formula & space group & system & functional & remark & result \\
\hline
ordered W$_{0.5}$Mo$_{0.5}$S$_2$ & - & 2D sheet, +1.5% in-plane uniaxial strain perpendicular to the shortest lattice vector, other dimensions fixed & GGA-PBEsol & - & energy relative to the unstrained structure 2.679 meV atom⁻¹; 2D uniaxial stress σ (positive in tension) 2.022 N/m \\
Ta$_3$Ru$_5$B$_2$ & P4/mbm, No. 127 & -2.4% axial strain in the [110] direction & GGA-PBE & doubtful & energy relative to the unstrained structure 10.25 meV atom⁻¹ \\